bond cleavage in Ta(NH)F<sub>3</sub>* yielding TaNF<sub>3</sub>* + H* on ε-TaN(10-11) terminated by N atoms by harmonic transition-state theory on r2SCAN+rVV10//rev-vdW-DF2 (remark: the same calculation in rev-vdW-DF2 missed its lab check on barriers) → log10(k<sub>1</sub>/s⁻¹), forward step, T = 200 °C 5.0, log10(k<sub>1</sub>/s⁻¹), forward step, T = 300 °C 6.4, log10(k<sub>1</sub>/s⁻¹), forward step, T = 400 °C 7.4, log10(k<sub>rev</sub>/s⁻¹) at 300 °C, per site at unit coverages -1.9
Ge-I, complex of H at an interstitial site and a vacancy, at the experimental lattice parameters, charge state -3 by r²SCAN → Bader effective charge of an individual Ge atom at a distance of 2.1 Å from the defect center 0.25 e, Bader effective charge of an individual Ge atom at a distance of 2.2 Å from the defect center 0.10 e, avg. Bader charge (2 Ge sites, 2.3 Å from defect center) 0.08 e, avg. Bader charge (3 Ge sites, 3.6 Å from defect center) -0.02 e, avg. Bader charge (6 Ge sites, 3.9 Å from defect center) -0.02 e, Bader effective charge of an individual Ge atom at a distance of 4.3 Å from the defect center -0.04 e
[Ru(HO<sub>2</sub>)<sub>2</sub>(H<sub>2</sub>O)<sub>4</sub>]2+ cation in aqueous media, octahedral, singlet, ligand bound by 2 O, protonated at O ×2; ligand, in any protonation state: peroxide by ωB97M-V/SMD//B3LYP-D4 with 12 explicit outer waters → summed IAO partial charge of the outer waters 0.76 e
bare amorphous InGaZnO4, surface Ga atom (bonded to 3 O, and to Cl of the adsorbate; 1.1 Å below the adsorbate-free surface's top heavy atom) beside reacted SiHCl3 (split into Cl2HSi (on O and Zn) and Cl (on Ga)), coverage 0.86 per nm² by r2SCAN+rVV10 (remark: one small patch, and a learned potential made the glass; other products may be lower) → minimum Ga–O bond length 1.81 Å, d<sub>max</sub>(Ga–O) 1.89 Å, Ga–Cl bond length to the adsorbate 2.14 Å
Al (space group Fm-3m, No. 225), brittle cleavage along a (111) sheet of In solutes occupying Al lattice sites, 3.63 In atoms/nm² (1 per 4 primitive surface cells), charge-neutral supercell, cleaved between atomic layers 2.30 Å apart by r2SCAN+rVV10 on r2SCAN geometries (remark: the same calculation in r2SCAN missed its lab check) → segregation energy per In atom from the bulk to the relaxed fracture surface (negative for an embrittler) -0.89 eV, relative change in relaxed work of separation with respect to the pure crystal -23.5 %
layered h-AlN (constrained flat) with 6.25 cat.% Zn and charge-compensating nitrogen vacancies (2.08% of N sites), σ = 0, single SQS configuration, Al<sub>45</sub>Zn<sub>3</sub>N<sub>47</sub> by r²SCAN (remark: not checked against measurements) → a-axis length 3.310 Å, unit-cell dimension along the c axis 4.160 Å
aqueous reaction of H3PO4 with NbO(OH)2-NHNbO(OH)2 (a model cluster for the oxidised surface of niobium nitride) that breaks the Nb–N bond, 3 additional explicit H₂O, etchant at 1 mol L⁻¹, path starting with binding of the new group at the metal center by ωB97M-V/SMD//B3LYP-D4 (remark: this method missed its lab check; the change with temperature is unreliable; another path, with a much lower barrier, may be taken instead; the metal has fewer neighbors than in many solids, so may react far more easily than its film; the metal may hold too few waters; ωB97M-V's barriers on metals are below measured ones; forms with a further bridge, which can be much lower, were left out) → effective activation Gibbs energy at 80 °C (maximum rise above the lowest preceding minimum, reactants included) 18.7 kJ/mol, log₁₀(k<sub>TST</sub>/s⁻¹) per bond (80 °C, [etchant] = 1 M) 10.1, effective activation Gibbs energy at 160 °C (maximum rise above the lowest preceding minimum, reactants included) 19.2 kJ/mol, log₁₀(k<sub>TST</sub>/s⁻¹) per bond (160 °C, [etchant] = 1 M) 10.6
gaseous Cu(N2), name: (dinitrogen)copper by ωB97M-V//ωB97X-D3(BJ) → proportion of Cu 4s character in the vertically ionised molecular orbital 92 %, ionized-orbital character not attributable to occupied free-atom shells (vertical ionization) 7 %, root-mean-square radius of the orbital emptied on vertical ionisation 1.7 Å
clean Ru(0001), Ga atom (bonded to 3 C, and to 3 Ru of the surface) of intact adsorbed GaMe3, adsorbate coverage of 0.99 per nm² by PBEsol ΔSCF on r2SCAN+rVV10 geometries (remark: not checked against measurements; at best metastable, as a reacted form is lower) → core-level Ga 2p3/2 binding-energy shift (relative to Ga bonded to 3 C in gaseous GaMe3, after adding the adsorbate-free surface's work function) -1.78 eV
wurtzite AlN alloyed with In at 16.7% of the cation sites, (0001) monodomain film, in-plane biaxial strain -2%, a single quasi-random Al<sub>40</sub>In<sub>8</sub>N<sub>48</sub> configuration by GGA-PBEsol (remark: the same calculation in r2SCAN+rVV10 missed its lab check) → piezoelectric strain coefficient d<sub>33</sub>,f of a clamped thin film, normal to the film plane 2.78 pm/V
methylated a-SiO<sub>2</sub> (SiOCH model) with 2.8 Si-CH<sub>3</sub> and 1.4 OH per nm², reaction [C4H9O3P]H* + Hf(NMe2)4 → [C4H9O3P]Hf(NMe2)3* + HNMe2 (Hf(NMe2)4 = tetrakis(dimethylamido)hafnium) at a full inhibitor layer of butylphosphonic acid (bound by BuPO3H2 + OH* → PC4H10O3* + H2O; 0.7 per nm²), 1.45 nm² surface unit cell, gas-phase pressure of 10 Pa by transition-state theory on r2SCAN+rVV10 (remark: not checked against measurements; from a constrained structure, not a true saddle; one patch of a glass that a learned potential made; the slab may have a lower form; with estimated vibrations) → log10 of the frequency factor for reaction of the adsorbed molecule in s⁻¹ at 250 °C 9.9, decadic logarithm of the rate coefficient in s⁻¹ for reaction out of the adsorbed state at 250 °C 12.4, log10 of the backward rate constant (s⁻¹) at 250 °C -3.1, log10 of the reactive uptake coefficient at 250 °C -0.5
gaseous VCl, name: vanadium monochloride by ωB97M-V//ωB97X-D3(BJ) → E(anion//anion) − E(anion//neutral) -0.05 eV
Cl + Lu system (two neutral atoms in free space), spin-polarized (unrestricted), lowest state found by scalar-relativistic PBE0 (remark: unlike r2SCAN's) → excess of α over β electrons at an interatomic distance of 1 Å 2
2H-MoS2 (P63/mmc) with Br on 6.25% of the S sites (2.3×10²¹ cm⁻³), bulk layered crystal, periodic array of neutral dopants, at the undoped r2SCAN+rVV10 lattice, no spin-orbit coupling by HSE06 on r2SCAN+rVV10 geometries (remark: this method missed its lab check) → computed ΔE<sub>g</sub> (undoped host, same electron density, jellium background) -0.022 eV, optical effective mass of the undoped host with the same number of electrons added in a jellium background 0.768 m_0, unscreened plasma energy ħω_p of the undoped host at the same electron density in jellium 2.03 eV
o-HfO<sub>2</sub> (space group Pca2<sub>1</sub>, No. 29), Y replacing Hf, μ<sub>tot</sub>(q = 0) = 1 μB, μ<sub>tot</sub>(q = -1) = 0 μB by r²SCAN (remark: the same atoms are lower as another defect; such barriers missed their lab check, and real ones can be far lower) → classical electron trapping barrier from configuration-coordinate potential energy curves, defect charge 0 before capture 2.43 eV
hydroxylated monoclinic ZrO<sub>2</sub>(-111) facet bearing 4.5 bridging OH groups per square nanometer, H2 adsorbed on a full inhibitor layer of 3-hexyne (bound by hexyne + H* → C6H11*; 3.0 per nm²), 1.33 nm² surface unit cell, gas-phase pressure of 10 Pa by transition-state theory on rev-vdW-DF2//r2SCAN+rVV10 (remark: r2SCAN+rVV10 missed its lab check on layers' densities and losses) → log10 of the equilibrium fractional coverage by the intact molecule at 250 °C, ignoring reactions -10.1